## interstitial H in a-InGaZnO4 at a reduced density of 4.75 g/cm³, electron chemical potential at the CBM, ½H2 as the reservoir
DD-PBE0 results
remark: a learned potential made the glass; not checked against measurements; some of its traps are shallow in r2SCAN, and may ionise in a larger cell
standard deviation of the site-dependent formation energy for the charge state q = -1: 0.37 eV